{"formula": "SbAsO3", "sg": "R3m", "xc": "HSE06", "calculated direct band gap [eV]": 3.97, "calculated density [g/cm³]": 4.05, "decomposition energy (negative if stable) [meV/atom]": 81}
{"formula": "rhombohedral Cu₃Na₂KSb₂", "sg": "R3̄m", "xc": "HSE06", "calculated bandgap [eV]": 1.17}
{"formula": "Nb₂CCl₂ MXene", "sg": "P3̄m1", "xc": "r²SCAN+rVV10", "heat of formation [eV atom⁻¹]": -1.15}
{"formula": "MgHgO2", "sg": "R-3m", "xc": "r²SCANh", "heat of formation [eV atom⁻¹]": -1.68}
{"formula": "tetragonal Hf₂Si", "sg": "I4/mcm", "xc": "r2SCAN", "magnetic moment [μB/atom]": 0.00}
{"formula": "Pt3ZrTi2S12", "sg": "P-31m", "xc": "r²SCAN+rVV10", "calculated bandgap [eV]": 0.46}
{"formula": "monoclinic PdGe₂Se₄", "sg": "P2/m", "xc": "r²SCAN+rVV10", "calculated bandgap [eV]": 0.74}
{"formula": "LuNiZn4", "sg": "P-6m2", "xc": "r2SCAN", "volume per atom [A^3/atom]": 15.3}